DFT results

compound; system; functional; remark; Hf 4f7/2 binding energy shift relative to the substrate peak [eV]; initial-state contribution to the Hf 4f7/2 core-level shift relative to the substrate peak [eV]; final-state contribution to the Hf 4f7/2 core-level shift relative to the substrate peak [eV]
fluorinated monoclinic HfO2(001), with 7.6 bridging F per nm²; "surface Hf atom (bonded to 4 O and 2 F, and to F of the adsorbate; 1.1 Å below the adsorbate-free surface's top heavy atom) beside intact adsorbed hexafluoroacetylacetone (enol), coverage 0.95 per nm²"; r2SCAN ΔSCF on r2SCAN+rVV10 geometries; "its lab check passed, but had no case like this; one of several forms of this termination; the surface is metastable, as it has a lower form; at best metastable, as a reacted form is lower; less sure for a transition metal in a compound"; 0.75; 0.49; 0.26